Calculated properties

| crystal | symmetry | theory | result |
|---|---|---|---|
| orthorhombic LiScO₂ | Pnma | r2SCAN | magnetic moment 0.00 μB per atom |
| SrCuC | P21/c | r2SCAN | formation energy -0.12 eV per atom |
| La2PtBiSb | P-6m2 | r²SCAN+D4 | shear modulus 30 GPa; Young's modulus 78 GPa |
| monoclinic SrGaSn₅ | Cm | r2SCAN | density 5.69 g/cm³; energy above competing phases 52 meV/atom; cohesive energy 3.22 eV/atom; states at Fermi level 0.05 per eV per atom |